* Mg2Cd4S4TeSe in Cm, no. 8: DFT-HSE06 hole effective mass (harmonic mean over directions) 0.461 mₑ, MgCd2S2Te–MgCd2S2Se mixing energy (Imm2 endmembers as reference) 2.714 meV atom⁻¹
* (11-20) TaW3N4 surface in P-6m2, no. 187, 5.7 Å thick: DFT-PBEsol electron work function 4.56 eV
* YNi2CuGa4 in R-3m, (11-20) surface, 6.1 Å film: vdW-DF2 (remark: doubtful: it includes the strain energy of another functional's geometry) surface energy per unit area 0.61 J/m²
* MgNbRuAl in F-43m, (110) surface, 4.4 Å film: TASK ionization energy 3.88 eV
* (010) PuNiC2 surface in Amm2, no. 38, 6.8 Å thick: PET-OMat-S (machine-learned potential) surface energy per unit area 1.89 J/m²
* K3Ag2AuAs2 in C2/m, no. 12: PBEsol+D3 E_form -0.31 eV per atom
* (10-10) ZrTaAlC surface in P6_3mc, no. 186, 13.7 Å thick: PET-MAD-S 1.6 (machine-learned potential) surface energy per unit area 2.65 J/m²
* GeCu2O4 in C2/c, Ti substituting for Ge, 1 in 4: r2SCAN+rVV10 energy of substitution -4.24 eV
* Hf2GaAs3 in P-4m2, no. 115: DFT-HSE06 mean density of states in a window of roughly ±0.4 eV centred on E_F 0.277 states/eV per atom
* (100) MnNi2Zn surface in I4/mmm, no. 139, 7.5 Å thick: HSE12s magnetization M 1.48 μB/atom
* Sc5Ge2Te2 in Cmce, neutral Te vacancy, 36-atom cell, from the pure elements: r2SCAN+D3(BJ) energy of formation 4.40 eV
* NbWMo2C2 in P2_1, no. 4: optB88-vdW (remark: doubtful: it includes the strain energy of another functional's geometry) E_form -0.27 eV per atom
* (010) Rb2LiVS4 surface in Fddd, no. 70, 16.3 Å thick: DFT (LDA) electron affinity 3.99 eV
* zinc molybdate (ZnMoO4) in P2/c, no. 13, (110) facet, 7.2 Å thick: TASK electron affinity 4.94 eV
* PdW31 in Fm-3m, no. 225: HISS mean density of states in a window of roughly ±0.4 eV centred on E_F 0.305 states/eV per atom
* PtAu2 in I4/mmm, no. 139: DFT-HSE06 mean density of states in a window of roughly ±0.4 eV centred on E_F 0.321 states/eV per atom